{"compound": "LaCo12", "space_group": "I4/mmm, #139", "method": "r2SCAN", "E_f [eV atom⁻¹]": 0.00}